1. Zn3SSe2(100) surface (Cmc2_1), 5.9 Å film: LDA CBM depth below vacuum 3.9 eV
2. SnIn2Ag9 (P2/m), copper substitutional on silver (site 4 of 4), 1 in 18: GGA-PBEsol density of states within about 0.4 eV of the Fermi energy 0.295 states/eV per atom
3. GeSiO4(100) surface (Pmn2_1), 8.4 Å film: SevenNet-0+D3(BJ) (machine-learned potential) surface energy per unit area 2.3 J/m2
4. MoWSe4 (Pmma), isolated sheet, 1 layer: PET-OMAD-S+D3(BJ) (machine-learned potential) cleavage energy E_cl 0.9 J/m2
5. SiGe5N8 (Pm), boron substitutional on germanium (site 3 of 5), 1 in 10: GGA-PBEsol substitutional energy 0.3 eV
6. orthorhombic Ti2La2O7 (Cmc2_1), yttrium substitutional on lanthanum (7-fold site), 1 in 8: MACE-MPA-0 (machine-learned potential) substitutional energy 0.0 eV
7. B2 MoW(110) surface, 13.3 Å film: PET-OMat-S (machine-learned potential) surface energy per unit area 3.0 J/m2
8. SrLiSb (Pnma), silicon substitutional on antimony, 1 in 8: r²SCAN substitutional energy 2.7 eV
9. Nb2Br3Cl5 (P1): HSE06+D3(BJ)-ATM calculated band gap 1.9 eV
10. WTaSe3Te (P3m1), neutral tellurium on the tantalum site, 24-atom cell: r²SCAN (remark: doubtful) density of states within about 0.4 eV of the Fermi energy 0.246 states/eV per atom
11. Co4MgCaS8 (F-43m): SCAN hole effective mass (harmonic mean over directions) 5.064 m_e, MgCo2S4–CaCo2S4 mixing energy (Fd-3m endmembers as reference) 8.802 meV/atom
12. Si6CSn2Ge3 (Cm): SevenNet-0 (machine-learned potential) isotropic shear modulus μ (Hill approximation) 22.80 GPa, VRH Young's modulus 61.55 GPa, frequency of the highest optical mode at Γ in the computed cell 625.6 1/cm
13. MgCu2-type Pt2Sr, palladium substitutional on platinum, 1 in 16: GGA-PBE a-axis lattice constant 7.883 angstrom, mean dopant-site bond length (CN = 6) 2.801 angstrom, volumetric strain based on volume per atom 0.112 %
14. orthorhombic Cu2GeSe3 (Imm2), (010) surface, 17.8 Å film: PET-MAD-S 1.6 (machine-learned potential) surface energy per unit area 0.3 J/m2
15. pyrite-type ZnSe2 (Pa-3): MS2 calculated largest E_g near the Fermi energy 1.163 eV, calculated ε(lowest unoccupied) − ε(highest occupied) 1.163 eV
16. Ti2Hf (P-6m2): GGA-PBEsol V/N 18 Å³ per atom
17. PtRu3 (Pm-3m): PET-OMAD-S (machine-learned potential) V/N 14 Å³ per atom
18. Ga4PAs2Sb (Pmm2), neutral As vacancy (site 2 of 2), 32-atom cell, from the pure elements: MACE-MPA-0+D3(BJ) (machine-learned potential) formation energy 2.4 eV
19. TiTaNbC3 (P3m1): LDA density of states within about 0.2 eV of the Fermi energy 0.318 states/eV per atom, isotropic shear modulus μ (Hill approximation) 225.8 GPa, VRH Young's modulus 549.0 GPa, C11 616.7 GPa, C12 158.8 GPa, C13 194.5 GPa
20. Pd2CoFe(110) surface (Pmmm), 6.6 Å film: GGA-PBE WF 4.8 eV
21. CdAgSb3 (I4mm), isolated sheet, 1 layer: rVV10 density of states within about 0.2 eV of the Fermi energy 0.445 states/eV per atom
22. TaSiC2 (P3m1): MS2 density of states within about 0.4 eV of the Fermi energy 0.400 states/eV per atom
23. tetragonal AuCsCl3 perovskite (I4/mmm), neutral missing chlorine atom (site 1 of 2), 30-atom cell, from the pure elements: GGA-PBE (remark: doubtful: it includes the strain energy of another functional's geometry) formation energy 1.6 eV
24. W3VSi8(010) surface (Immm), 11.8 Å film: GGA-PBE average nearest-neighbor distance 2.552 angstrom, film thickness measured between the outermost atomic centers 10.33 angstrom, smallest interatomic separation 2.465 angstrom